We ran BEEF-vdW on strontium carbonate (SrCO3) (R3m) (+1% uniaxial strain along [1-100]) and found that its energy relative to the unstrained cell is 0.364 meV/atom and its uniaxial stress, positive in tension is 1.002 GPa.